{"formula": "GaAl2Sb3", "sg": "Cc", "xc": "an independent-particle absorption spectrum (r²SCAN, shifted to HSE06's gap)", "theoretical offset of the absorption edge above E_g [eV]": 0.28, "birefringence (λ = 589 nm)": 0.056, "RI at 589 nm": 4.06}
{"formula": "Tl2TaNbO6", "sg": "Imma", "xc": "an independent-particle absorption spectrum (r²SCAN, shifted to HSE06's gap)", "theoretical offset of the absorption edge above E_g [eV]": 0.98, "birefringence (λ = 589 nm)": 0.025, "RI at 589 nm": 2.88}
{"formula": "LiMg6Ga2AlTe9", "sg": "P2/c, #13", "xc": "an independent-particle absorption spectrum (r²SCAN+rVV10, shifted to HSE06's gap)", "theoretical offset of the absorption edge above E_g [eV]": 0.28, "birefringence (λ = 589 nm)": 0.043, "RI at 589 nm": 2.72}
{"formula": "NaInBr2", "sg": "I4_1/amd, #141", "xc": "an independent-particle absorption spectrum (r²SCAN, shifted to HSE06's gap)", "theoretical offset of the absorption edge above E_g [eV]": 0.01, "birefringence (λ = 589 nm)": 0.447, "RI at 589 nm": 2.46}
{"formula": "Zn3Si4H4Br6", "sg": "P-3m1", "xc": "an independent-particle absorption spectrum (r²SCAN+rVV10, shifted to HSE06's gap)", "theoretical offset of the absorption edge above E_g [eV]": 1.13, "birefringence (λ = 589 nm)": 0.339, "RI at 589 nm": 2.27}
{"formula": "LiMg3HgAuAl2O8", "sg": "P2/m, #10", "xc": "an independent-particle absorption spectrum (r²SCAN, shifted to HSE06's gap)", "theoretical offset of the absorption edge above E_g [eV]": 0.04, "birefringence (λ = 589 nm)": 0.443, "RI at 589 nm": 2.48}
{"formula": "Li2ScZrSb8O15N", "sg": "C2", "case": "gap: HSE06, wavelength: 589, thickness: 500", "xc": "an independent-particle absorption spectrum (r²SCAN+rVV10, shifted to HSE06's gap)", "theoretical offset of the absorption edge above E_g [eV]": 0.22, "RI at 589 nm": 2.22, "birefringence (λ = 589 nm)": 0.068}
{"formula": "GdCr2SbO6", "sg": "Pc, #7", "case": "gap: HSE06, wavelength: 589, thickness: 500", "xc": "an independent-particle absorption spectrum (r²SCAN, shifted to HSE06's gap)", "theoretical offset of the absorption edge above E_g [eV]": 0.29, "RI at 589 nm": 2.42, "birefringence (λ = 589 nm)": 0.077}